DFT results

According to HSE, monoclinic RePt3S8 (space group #12) has a largest atomic spin magnetic moment of 2.086 μB.

According to r²SCAN, trigonal Rb2NaMnH6 (space group #164) has a largest atomic spin magnetic moment of 1.637 μB.

At the HISS level, cubic LaSm3N4 (space group #221) (under uniaxial strain of -3.6% in the [110] direction) shows a largest atomic spin magnetic moment of 4.947 μB.

According to HISS, TlErS2 (space group P63/mmc) has a largest atomic spin magnetic moment of 2.787 μB.

At the HSE level, cubic cesium manganese triiodide (space group #221) shows a largest atomic spin magnetic moment of 4.527 μB. As measured, CsMnI3 (phase not stated) has an ordered moment of 3.7 μB (for Mn, at 0 K, neutron diffraction).

According to r²SCAN, rhombohedral HoKSe2 (space group #166) has a largest atomic spin magnetic moment of 3.847 μB.

According to LDA, monoclinic V2OH2F2 (space group #15) (under +3.6% shear between [010] and [001]) has a largest atomic spin magnetic moment of 1.834 μB.

According to HSE, rhombohedral RbGdTe2 (space group #166) (lattice parameters set to RbCeTe2 values) has a largest atomic spin magnetic moment of 6.885 μB.